DFT results

We ran DFT-r2SCAN on the (0001) surface of B6O (space group R-3m) (ending in 3 B over 3 B, from the bulk band edges) and found that its electron affinity is 5.28 eV.

We ran DFT-r2SCAN on the (001) ordered AlAs<sub>0.5</sub>P<sub>0.5</sub> surface (space group I-42d, no. 122) (terminated by half a layer of Al over AsP, from the bulk band edges) and found that its electron affinity is 3.81 eV.

When the (010) surface of Sc(NH3)Br3 (space group P-1) (ending in Br over Br, from the bulk band edges) is calculated with r2SCAN+rVV10, the electron affinity is 4.07 eV.

When the (21-1) Gd<sub>11</sub>Y<sub>5</sub>O<sub>24</sub> surface (space group C2, no. 5) (terminated by 3 O over 3 O, 3 O, 3 O and 6 Gd, from the bulk band edges) is calculated with DFT-HSE06, the electron affinity is 1.38 eV.

We ran DFT-r2SCAN on the (100) monoclinic CaSi<sub>2</sub>O<sub>5</sub> surface (terminated by O over O and CaSi<sub>2</sub>O, from the bulk band edges) and found that its electron affinity is 1.15 eV.

We ran DFT-HSE06 on the (001) ordered Cd<sub>0.25</sub>Zn<sub>0.75</sub>Se surface (space group Amm2, no. 38) (terminated by half a layer of Zn over Se, from the bulk band edges) and found that its electron affinity is 3.90 eV.

When the (100) orthorhombic perovskite YGaO<sub>3</sub> surface (terminated by 2 O over Y, from the bulk band edges) is calculated with DFT-HSE06, the electron affinity is 1.92 eV.

When the (102) chalcopyrite Ga<sub>0.5</sub>Al<sub>0.5</sub>N surface (terminated by GaAlN<sub>2</sub> over GaAlN<sub>2</sub>, from the bulk band edges) is calculated with DFT-r2SCAN, the electron affinity is 2.82 eV.

We ran DFT-r2SCAN on the (001) ordered Ge<sub>0.3125</sub>Si<sub>0.6875</sub> surface (space group Cm, no. 8) (terminated by Si over Si, Ge, Si, Si, Si, Si, Si and Si, from the bulk band edges) and found that its electron affinity is 4.11 eV.

We ran DFT-HSE06 on the (010) NbVO<sub>4</sub> surface (space group C2/m, no. 12) (terminated by NbVO<sub>4</sub> over NbVO<sub>4</sub>, from the bulk band edges) and found that its electron affinity is 3.06 eV.

When the (001) Ca<sub>2</sub>ZnAsN surface (space group P2<sub>1</sub>/m, no. 11) (terminated by Ca over As, from the bulk band edges) is calculated with DFT-HSE06, the electron affinity is 1.17 eV.

When the (11-1) surface of CaMg5Se6 (space group C2/m) (ending in Se over 2 Mg, from the bulk band edges) is calculated with DFT-r2SCAN, the electron affinity is 3.22 eV.

When the (011) Re<sub>3</sub>S<sub>4</sub>Br surface (space group P2<sub>1</sub>/c, no. 14) (terminated by Br over S, from the bulk band edges) is calculated with DFT-r2SCAN, the electron affinity is 4.74 eV.

We ran DFT-HSE06 on the (101) surface of Sr2WO5 (space group Pnma) (ending in 2 O over Sr, from the bulk band edges) and found that its electron affinity is 1.87 eV.

We ran DFT-HSE06 on the (101) surface of Ca5SnTe6 (space group C2/m) (ending in Ca2Te2 (out of Ca5SnTe6) over Ca5SnTe6, from the bulk band edges) and found that its electron affinity is 2.30 eV.

When the (110) HP3-silicon disulfide surface (terminated by S over Si, from the bulk band edges) is calculated with DFT-HSE06, the electron affinity is 3.90 eV.